Calculated properties

When Pt4Rh3Mn2 (C2/m, no. 12) is calculated with r2SCAN meta-GGA, the elastic constant (C44) is 132 GPa, the elastic constant (C55) is 91.3 GPa, the elastic constant (C66) is 129 GPa, the elastic constant (C15) is 19.8 GPa, the elastic constant (C25) is 5.0 GPa and the elastic constant (C35) is -22.0 GPa.
When Pd5Ir (Cmmm, no. 65) is calculated with r2SCAN meta-GGA, the elastic constant (C44) is 93.4 GPa, the elastic constant (C55) is 94.3 GPa and the elastic constant (C66) is 89.1 GPa.
We ran r2SCAN meta-GGA on GaCrCo2 (Fm-3m, no. 225) and found that its elastic constant (C11) is 272 GPa, its elastic constant (C12) is 190 GPa and its elastic constant (C44) is 162 GPa.
When Ga2CuGeO6 (P1, no. 1) is calculated with r2SCAN meta-GGA, the elastic constant (C45) is -4.5 GPa, the elastic constant (C46) is 0.8 GPa and the elastic constant (C56) is -11.9 GPa.
We ran r2SCAN meta-GGA on Sc2Ga5Al (Pbam) and found that its elastic constant (C11) is 151 GPa, its elastic constant (C12) is 58.9 GPa, its elastic constant (C13) is 45.6 GPa, its elastic constant (C22) is 152 GPa, its elastic constant (C23) is 44.7 GPa and its elastic constant (C33) is 159 GPa.
We ran r2SCAN meta-GGA on CsNiS3C3N3 (P2_1/c, no. 14) and found that its elastic constant (C46) is 1.3 GPa.
We ran r2SCAN meta-GGA on CdZnGe2P4 (I-4) and found that its elastic constant (C16) is 0.0 GPa.
When CuMoC2O4NH5 (P-1, no. 2) is calculated with r2SCAN meta-GGA, the elastic constant (C44) is 11.1 GPa, the elastic constant (C55) is 14.1 GPa, the elastic constant (C66) is 17.2 GPa, the elastic constant (C14) is -0.8 GPa, the elastic constant (C15) is -2.0 GPa and the elastic constant (C16) is -5.3 GPa.